interstitial H near the interface of nitrided SiO2 on 4H-SiC(11-20) (2.3 Å into the amorphous SiO2 from interface 1, bonded to 1 N at charge +1, bonded to 1 Si at charge -1) was studied in r2SCAN (remark: one site in one model; a metastable level in HSE06; its depth differs with its charge; the same calculation in HSE06 missed its lab check), where its position of the 0/-1 charge transition level relative to the valence-band maximum of 4H-SiC equals 1.10 eV.